Calculated properties

formula	space group	case	method	remark	ΔEf [eV atom⁻¹]	experimental value
cobalt metaborate	C2/c	-	DFT-PBEsol	not the ground state	-2.0	-
Ga2Al2B2AsP5	C2	-	vdW-DF2	doubtful: it includes the strain energy of another functional's geometry	-0.3	-
CoCu3Ni	Cm	-	r2SCAN+rVV10	-	0.1	-
SrZn2	P6/mmm	-	DFT-PBEsol	-	-0.2	-
Ta2WN3	P-6m2	-	DFT-r2SCAN	-	-0.9	-
Co2PtNi9	P-3m1	-	DFT-HSE06	-	-0.2	-
SnSi8C	Cm	-	DFT-HSE06	-	0.2	-
HfZrTiSe6	P312	-	PET-OMAD-S (machine-learned potential)	doubtful: it includes the strain energy of another functional's geometry	-1.3	-
ScRu2Bi	Fm-3m	-	DFT (LDA)	doubtful: it includes the strain energy of another functional's geometry	-0.3	-
Sn2Si3GeSe12	P1	-	PBEsol+D3(BJ)	doubtful: it includes the strain energy of another functional's geometry	-0.2	-
MgSc3Fe2	P4/mmm	-	DFT-HSE06	doubtful: it includes the strain energy of another functional's geometry	0.2	-
Zr3NbCu2	P4/mmm	-	r2SCAN+D3(BJ)-ATM	-	0.0	-
Ta3Zn2N	P4132	-	OFR2	doubtful: it includes the strain energy of another functional's geometry	-0.6	-
scandium iodide	R-3	-	WC	doubtful: it includes the strain energy of another functional's geometry	-1.5	formation enthalpy -531.7 kJ/mol (298 K)
NiGa3	P42/mnm	-	DFT (LDA)	doubtful: it includes the strain energy of another functional's geometry	-0.2	-
Co4ZnAl5	P4/mmm	-	DFT-PBEsol	-	-0.5	-
Mg2LaY2	Cmcm	-	DFT-r2SCAN	-	-0.1	-
Ti2TaZn	P4/mmm	-	MACE-MPA-0 (machine-learned potential)	-	-0.1	-
WMnNi2	I4/mmm	-	DFT-HSE06	doubtful: it includes the strain energy of another functional's geometry	0.2	-
Cu4Zr2TeS5	Cm	-	PET-OMAD-S (machine-learned potential)	-	-0.8	-
ZrIrAs	Imm2	-	DFT-PBEsol	-	-0.9	-
Cs4Au2AsP	Amm2	-	DFT-r2SCAN	-	-0.6	-
Pb5SnS3Se3	P3m1	-	DFT (LDA)	doubtful: it includes the strain energy of another functional's geometry	-0.5	-
Mo4CoGaS8	F-43m	-	DFT-r2SCAN	-	-0.8	-
InGaTe5	Cmc21	-	DFT (LDA)	doubtful: it includes the strain energy of another functional's geometry	-0.2	-
Ti3InAl2	P4/mmm	-	PET-MAD-S 1.6 (machine-learned potential)	-	-0.4	-
RbKCl4	P-1	-	DFT-r2SCAN	doubtful: it includes the strain energy of another functional's geometry	-1.5	-
Hg2Zn3Te5	Cm	-	DFT (LDA)	doubtful: it includes the strain energy of another functional's geometry	-0.3	-
CsHSe	P21/m	-	DFT-PBEsol	-	-0.7	CsHSe (Pm-3m): formation enthalpy -36.7 kcal/mol (298 K)
InFeTa2O8	Cm	-	DFT-PBEsol	-	-2.3	-
RhPt2Al3	P4/mmm	-	DFT-PBEsol	-	-1.0	-
ZnSnO3	R3m	sheet, 1 layer	optPBE-vdW	-	-1.5	-